crystal	space group	case	theory	remark	result
intermetallic MnFeAl₂(1 1 0) surface	Cmcm, #63	4.1 Å thick	HSE06	-	density of states within about 0.2 eV of the Fermi level 0.268 states/eV per atom; spin polarisation near the Fermi level -7.40 %; largest spin moment on one atom 3.842 μB
PdFeOTe	P4/nmm, #129	-	PBEsol	-	density of states within about 0.2 eV of the Fermi level 0.726 states/eV per atom; spin polarisation near the Fermi level -35.17 %; largest spin moment on one atom 2.766 μB
YScAs	P4/nmm	(001) surface, 15.5 Å film	r²SCAN	-	density of states within about 0.2 eV of the Fermi level 0.875 states/eV per atom
Au3Ge2	P-1	(010) surface, 10.5 Å film	LDA	-	density of states within about 0.2 eV of the Fermi level 0.418 states/eV per atom
YScMn2CSi2	Cm	-	HSE06	-	density of states within about 0.2 eV of the Fermi level 0.447 states/eV per atom; spin polarisation near the Fermi level 17.48 %; largest spin moment on one atom 2.682 μB
intermetallic Sc₃Pt₂Ag₃(10-10) surface	P-62m, #189	18.8 Å thick	PBEsol	-	density of states within about 0.2 eV of the Fermi level 0.678 states/eV per atom
Ge₅Te₆(1 1 0) surface	C2/m, #12	11.6 Å thick	PBEsol	doubtful: the cells may differ in a second way, such as a distortion that only some of them made, so their differences needn't come from the stated change	density of states within about 0.2 eV of the Fermi level 0.199 states/eV per atom
Rh4PdGa5	P4/mmm	-	PBEsol	-	density of states within about 0.2 eV of the Fermi level 0.349 states/eV per atom; shear modulus (Hill average) 58.71 GPa; Young's modulus (Hill average) 160.4 GPa; elastic constant C11 291.1 GPa; elastic constant C12 143.4 GPa; elastic constant C13 172.2 GPa
intermetallic Zr₂Ni₄ZnAl(10-10) surface	P-3m1, #164	10.5 Å thick	PBEsol	-	density of states within about 0.2 eV of the Fermi level 0.638 states/eV per atom
intermetallic V₄Al₃(1 0 0) surface	I4/mmm, #139	6.2 Å thick	r²SCAN	-	density of states within about 0.2 eV of the Fermi level 0.751 states/eV per atom
LaPtAuGa2	P4/nmm	(110) surface, 6.6 Å film	OFR2	-	density of states within about 0.2 eV of the Fermi level 0.711 states/eV per atom
PdZrWSe₆ (palladium zirconium tungsten selenide)	Cm, #8	-	HSEsol	-	density of states within about 0.2 eV of the Fermi level 0.148 states/eV per atom